We ran r²SCAN+D4 on triclinic Lu₂O₁₃Te₅ (P1̄) and found that its D_calc is 6.71 g/cc and its formation energy with respect to competing phases is -2 meV/atom.

When orthorhombic Cd₂HgY (Cmcm) is calculated with r2SCAN, the D_calc is 9.22 g/cc, the formation energy with respect to competing phases is 11 meV/atom, the cohesive energy Ec is 2.07 eV per atom and the density of states at the Fermi level is 0.48 per eV per atom.

When hexagonal CoCrGe (P6₃/mmc) is calculated with r2SCAN, the D_calc is 8.14 g/cc, the formation energy with respect to competing phases is 41 meV/atom, the cohesive energy Ec is 4.11 eV per atom and the density of states at the Fermi level is 0.73 per eV per atom.

When tetragonal GaTa (P4/mmm) is calculated with r2SCAN, the D_calc is 12.79 g/cc, the formation energy with respect to competing phases is 167 meV/atom, the cohesive energy Ec is 5.52 eV per atom and the density of states at the Fermi level is 0.40 per eV per atom.

We ran r2SCAN on triclinic Ag₁₆Al₈In₈OSe₃₁ (P1) and found that its D_calc is 5.35 g/cc, its formation energy with respect to competing phases is 38 meV/atom and its cohesive energy Ec is 3.39 eV per atom.

When orthorhombic Al₉Ni₂Sr₃ (Immm) is calculated with r²SCAN+rVV10, the D_calc is 3.54 g/cc, the formation energy with respect to competing phases is 131 meV/atom, the cohesive energy Ec is 3.81 eV per atom and the density of states at the Fermi level is 0.37 per eV per atom.

We ran r2SCAN on Sr2MgTeO6 (C2/m) and found that its D_calc is 5.67 g/cc, its formation energy with respect to competing phases is -64 meV/atom and its cohesive energy Ec is 5.01 eV per atom.

When tetragonal CuInSiTe₄ (I4̄) is calculated with r2SCAN, the D_calc is 5.37 g/cc, the formation energy with respect to competing phases is 9 meV/atom and the cohesive energy Ec is 3.11 eV per atom.

When orthorhombic InTi₂Zn₂ (Cmmm) is calculated with r2SCAN, the D_calc is 6.85 g/cc, the formation energy with respect to competing phases is 41 meV/atom, the cohesive energy Ec is 3.18 eV per atom and the density of states at the Fermi level is 0.41 per eV per atom.

When SrLa8MgSi6O26 (P3) is calculated with r2SCAN, the D_calc is 5.25 g/cc, the formation energy with respect to competing phases is 3 meV/atom and the cohesive energy Ec is 6.78 eV per atom.

When triclinic N₄₀PtSi₂₉ (P1) is calculated with r2SCAN, the D_calc is 3.56 g/cc, the formation energy with respect to competing phases is 83 meV/atom and the cohesive energy Ec is 5.91 eV per atom.

We ran r2SCAN on wolframite-type InO₄V and found that its D_calc is 5.79 g/cc, its formation energy with respect to competing phases is 57 meV/atom and its cohesive energy Ec is 5.30 eV per atom. In the lab, InO4V (phase not stated) shows a density of 4.61 g/cm³ (crystalline phase).